Computed values

Compound & Space group & System & Method & Result \\
\hline
TaTiC$_2$ & P6$_3$mc & pressurized to 5 GPa & GGA-PBE & electronic density of states near the Fermi level (within about 0.2 eV) 0.522 states/eV per atom \\
VBGe$_2$ & R3m & - & GGA-PBEsol & electronic density of states near the Fermi level (within about 0.2 eV) 0.426 states/eV per atom; average Fermi velocity 5.119 10⁵ m/s \\